First-principles data

Within harmonic transition-state theory on r2SCAN+rVV10//rev-vdW-DF2, Ti(C₂H₅)(CH₃)Cl₂* dissociation to Ti(CH₃)Cl₂* + C₂H₅* on Al₃Ti(110)-Al (remark: the same calculation in rev-vdW-DF2 missed its lab check on barriers; may include the slab's own magnetism) is found to have a log10 of the backward rate constant in s⁻¹ (300 °C, per site at unit coverages) of 9.5.